With r²SCAN ΔSCF on r²SCAN+rVV10 geometries, we obtain for a surface Sr atom (bonded to 8 O; 0.2 Å below the surface's top heavy atom; one of 8 alike) of bare tetragonal SrTiO3(001), SrO-ended (remark: its lab check passed, but had no case like this; the real surface's full reconstruction is left out; its calibration, in a metal, may not carry over) a Sr 3d5/2 core ionization energy (vacuum-level reference, calibrated using one measured peak) of 136.43 eV.